First-principles data

| crystal | case | method | remark | F 1s binding energy (referenced to the vacuum level of the adsorbate-free surface, calibrated to one measured line) [eV] |
|---|---|---|---|---|
| amorphous HfO<sub>2</sub> surface at a coverage of 6.7 OH per nm² | F atom (bonded to Xe, and to Hf of the surface) of intact adsorbed XeF2, surface coverage 0.84 nm⁻² | HSE06 ΔSCF on r²SCAN+rVV10 geometries | its lab check passed, but had no case like this; one small patch, and a learned potential made the glass; at best metastable, as a reacted form is lower; less sure, as electrons probably drifted into a level that the hole pulls down | 690.26 |
| bare, unpassivated (0001) surface of the α polymorph of Al<sub>2</sub>O<sub>3</sub> | F atom (bonded to Xe, and to Al of the surface) of intact adsorbed XeF2, surface coverage 0.73 nm⁻² | PBEsol ΔSCF on r²SCAN+rVV10 geometries | its lab check passed, but had no case like this; at best metastable, as a reacted form is lower; less sure, as electrons probably drifted into a level that the hole pulls down | 690.82 |